Computed values

[PET-OMAD-S (machine-learned potential)] potassium vanadium antimonide (space group No. 191), Si dopant on a Sb site (Si_Sb) (3-fold site), 1 in 15: ΔE_sub = 0.3 eV
[HSE06] Zn8Hf (space group No. 139): calculated energy gap = 0.0 eV